First-principles data

Q: What does PBEsol give for Mg2HgZnS4 (space group P3m1)?
A: The cell volume per atom is 22 Å³ per atom.